DFT results

Task: estimate the ωB97M-V//ωB97X-D3(BJ) result for the gas-phase dissociation PH(NEtMe)2⁺ → P(NEtMe)2⁺ + H (remark: not checked against measurements).
Answer: dissociation energy (T = 0 K) 1.28 eV

Task: estimate the ωB97M-V//ωB97X-D3(BJ) result for the gas-phase dissociation Sc(tBu)Cl2⁻ → Sc(tBu)Cl⁻ (rearranged) + Cl (remark: not checked against measurements).
Answer: dissociation energy (T = 0 K) 5.67 eV

Task: estimate the ωB97M-V//ωB97X-D3(BJ) result for [Mn(SiH₃)(CO)₄]⁺ in a rearranged structure → Mn(SiH₃)(CO)₃ + [CO]⁺ (gas phase) (remark: not checked against measurements; the double hybrid and the other functionals disagree; a ground state's spin is unsure).
Answer: dissociation energy (T = 0 K) 8.12 eV

Q: What does ωB97M-V//ωB97X-D3(BJ) give for the gas-phase dissociation MoF5(hmds)⁻ → MoF4(hmds) + F⁻ (hmds: bis(trimethylsilyl)amido) (remark: not checked against measurements)?
A: The dissociation energy (T = 0 K) is 3.58 eV.

Q: What does ωB97M-V//ωB97X-D3(BJ) give for the gas-phase dissociation SbCl3(NMe3)⁺ (in loosely held pieces) → SbCl3 + NMe3⁺ (remark: not checked against measurements)?
A: The dissociation energy (T = 0 K) is 0.57 eV.

Q: What does ωB97M-V//ωB97X-D3(BJ) give for the gas-phase dissociation V(NtBu)Br3⁻ → VBr3 + NtBu⁻ (remark: not checked against measurements; the double hybrid and the other functionals disagree)?
A: The dissociation energy (T = 0 K) is 6.46 eV.

Q: What does ωB97M-V//ωB97X-D3(BJ) give for the gas-phase dissociation Ti(NH2)(NMe2)⁺ → Ti(NH2) + NMe2⁺ (rearranged) (remark: not checked against measurements)?
A: The dissociation energy (T = 0 K) is 3.24 eV.

Q: What does ωB97M-V//ωB97X-D3(BJ) give for the gas-phase dissociation Ge(hmds)(OH)⁺ → Ge(OH) + hmds⁺ (rearranged) (hmds: bis(trimethylsilyl)amido) (remark: not checked against measurements)?
A: The dissociation energy (T = 0 K) is 1.40 eV.

Q: What does ωB97M-V//ωB97X-D3(BJ) give for the gas-phase dissociation MgCp(OtBu)⁺ → Mg(OtBu)⁺ (rearranged) + Cp (remark: not checked against measurements)?
A: The dissociation energy (T = 0 K) is 2.19 eV.

Q: What does ωB97M-V//ωB97X-D3(BJ) give for the gas-phase dissociation CuF(hfac)⁻ → Cu(hfac)⁻ + F (hfac: hexafluoroacetylacetonato) (remark: not checked against measurements)?
A: The dissociation energy (T = 0 K) is 5.25 eV.

Task: estimate the ωB97M-V//ωB97X-D3(BJ) result for the gas-phase dissociation AsH(NEtMe)2⁺ → As(NEtMe)2⁺ + H (remark: not checked against measurements).
Answer: dissociation energy (T = 0 K) 1.32 eV

Q: What does ωB97M-V//ωB97X-D3(BJ) give for the gas-phase dissociation TiH(vinyl)3⁺ (rearranged) → Ti(vinyl)3 + H⁺ (remark: not checked against measurements; unsure, as CCSD(T) disagrees)?
A: The dissociation energy (T = 0 K) is 10.23 eV.

Task: estimate the ωB97M-V//ωB97X-D3(BJ) result for the gas-phase dissociation NbCl4(NEtMe)⁻ → NbCl3(NEtMe)⁻ + Cl (remark: not checked against measurements).
Answer: dissociation energy (T = 0 K) 3.95 eV

Task: estimate the ωB97M-V//ωB97X-D3(BJ) result for the gas-phase dissociation Pd(MeCp)(allyl)⁺ → Pd(allyl) + MeCp⁺ (remark: not checked against measurements; a ground state's spin is unsure).
Answer: dissociation energy (T = 0 K) 4.29 eV

Task: estimate the ωB97M-V//ωB97X-D3(BJ) result for the gas-phase dissociation SbMe2(NEt2)⁺ → SbMe2 + NEt2⁺ (rearranged) (remark: not checked against measurements).
Answer: dissociation energy (T = 0 K) 0.17 eV

Q: What does ωB97M-V//ωB97X-D3(BJ) give for the gas-phase dissociation MoCl4(thf)2⁺ → MoCl3(thf)2 + Cl⁺ (thf: tetrahydrofuran) (remark: not checked against measurements; far from the other functionals)?
A: The dissociation energy (T = 0 K) is 8.18 eV.